1. MgMnInS4 (magnesium manganese indium sulfide) (Imma, orthorhombic): DFT (r2SCAN) (remark: elastically unstable) stiffness coefficient c66 -18.6 GPa
2. Ti-Ir-In compound Ti4Ir2In5 (P2/m, monoclinic): DFT (r2SCAN) stiffness coefficient c46 2.4 GPa
3. Cr-Ru-Rh compound Cr3RuRh2 (P4/mmm, tetragonal): DFT (r2SCAN) stiffness coefficient c66 36.7 GPa
4. Zr2Ni2Pd2InAl (P-4m2, tetragonal): DFT (r2SCAN) stiffness coefficient c44 35.0 GPa